Computed values

compound  symmetry  system  functional  remark  A_iso(⁷⁵As) [MHz]  ⁷⁵As dipolar hyperfine coupling A_dip (A∥ = A_iso + 2A_dip) [MHz]
zinc-blende GaAs  F-43m  interstitial W, charge +3, spin 3/2, about Td symmetry, nucleus: As with 4 Ga at 2.37 to 2.47 Å, 5.06 Å from the atom with the most spin, mean of 4 alike  r²SCAN on HSE06 geometries  the isotropic part lacks core polarization; in a test radical the isotropic part was over 25% off the all-electron value  9.49  2.40